[DFT-HSE06] Pb2IrLiO6 in R3, #146, neutral point defect Li_{i}, 30-atom supercell, referenced to the pure elements (remark: doubtful: it includes the strain energy of another functional's geometry): formation energy E_f = -2.38 eV
[DFT-PBEsol] MgRhCo2C in P4/mmm: lattice parameter along the a axis = 3.746 Å, unit-cell parameter c = 4.006 Å
[DFT-HSE06] ZrTaNb2 in P4/mmm, neutral Zr-on-Ta antisite, 32-atom cell: DOS near EF (about ±0.4 eV) = 1.190 states/eV per atom
[DFT-r2SCAN] orthorhombic palladium diselenide in Pbca, #61, point defect Hf_{Pd}, 1 out of 8: lattice parameter along the a axis = 6.271 Å, b-axis lattice constant = 6.277 Å, unit-cell parameter c = 6.270 Å, ⟨d⟩ from the doped site to its 6 NNs = 2.669 Å, ΔV_atom/V_atom = 1.776 %
[DFT-r2SCAN] Ga7CuBa2 in Cmm2, #35, point defect In_{Ga} (site 2 of 5), 1 out of 21: energy of substitution = 0.15 eV
[rev-vdW-DF2] TaNiSi in R-3m: DOS near EF (about ±0.4 eV) = 0.544 states/eV per atom
[DFT-r2SCAN] Al4NiRu3 in Pmmm, #47, point defect Co_{Ni}, 16.7% Co doping: lattice parameter along the a axis = 3.003 Å, b-axis lattice constant = 4.143 Å, unit-cell parameter c = 8.298 Å, ⟨d⟩ from the doped site to its 14 NNs = 2.701 Å, ΔV_atom/V_atom = -0.102 %
[DFT-PBEsol] AlFe5Si4 in P4/mmm, #123, (101) surface plane, slab thickness = 10.8 Å: average nearest-neighbor distance = 2.327 Å, slab thickness d between the centres of the outermost atoms = 10.25 Å, shortest nearest-neighbor distance = 2.258 Å
[r²SCAN+D3(BJ)] Sn3Nb2S7Se3 in Cm, #8: formation energy from the elements = -0.73 eV/atom
[DFT-PBEsol] AlPt8, (100) surface slab, ≈8-Å-thick layer, film plane {110} in the underlying cubic frame, outermost Pt exchanged for Pd: work function Φ = 4.84 eV
[mBEEF] Zn5MgSSe5 in Pm, #6, neutral point defect V_{Se} (site 2 of 5), 24-atom supercell, referenced to the pure elements (remark: doubtful: it includes the strain energy of another functional's geometry): formation energy E_f = 3.81 eV
[SOGGA] L12 NbRu3 in Pm-3m, (311) surface, 7.0 Å film: calculated band gap = 0.00 eV; vs measured: bulk NbRu3 (phase not stated): band gap 0 eV (a metal, no gap)
[MS-B86bl] Al2CoRh in Fm-3m, #225, (110) surface plane, slab thickness = 12.3 Å: DOS near EF (about ±0.2 eV) = 0.407 states/eV per atom
[SOGGA] BiPd5Mn in P4/mmm, #123: DOS near EF (about ±0.4 eV) = 0.502 states/eV per atom, DOS spin polarization near EF = 22.45 %, maximum atom-resolved spin moment = 3.868 Bohr magnetons
[HISS] SnNi in P6/mmm, #191, (10-10) surface plane, slab thickness = 10.6 Å: work function Φ = 4.59 eV
[DFT-HSE06] SnPb2STe2 in Cm, #8: calculated band gap = 0.95 eV
[DFT-r2SCAN] Ti5MnIr6 in P2/m (remark: not the ground state): DOS near EF (about ±0.4 eV) = 0.623 states/eV per atom, DOS spin polarization near EF = -11.19 %, polycrystalline shear modulus in the Voigt-Reuss-Hill approximation = 98.67 GPa, VRH-averaged elastic modulus E = 259.8 GPa, maximum atom-resolved spin moment = 3.983 Bohr magnetons, VRH Poisson's ratio = 0.316
[HSE03] CuInSTe in Cc, (010) surface, 12.4 Å film: calculated smallest direct gap = 1.441 eV
[DFT-HSE06] AgYSSe in P21, #4: calculated band gap = 1.97 eV
[DFT-r2SCAN] MgHg3Te4 in R3m, (11-20) surface, 9.2 Å film: E_vac − E_CBM = 4.06 eV
[DFT-PBEsol] YCuAl2 in C2/m, neutral O interstitial, 36-atom cell: DOS near EF (about ±0.4 eV) = 0.484 states/eV per atom
[DFT-PBEsol] ZnCuSrGe2 in P4/nmm, #129, (100) surface plane, slab thickness = 8.6 Å: surface energy per unit area = 0.93 J/m2
[DFT (LDA)] SrMgPd, (100) film, about 8 Å thick, with Au for the outermost Pd (remark: doubtful): DOS near EF (about ±0.2 eV) = 0.522 states/eV per atom
[PBEsol+DMFT] PdMgF4, (010) surface slab, thickness ≈ 13 Å, indexed as {110} in the underlying tetragonal cell, H substituted for the outermost F: calculated band gap = 2.43 eV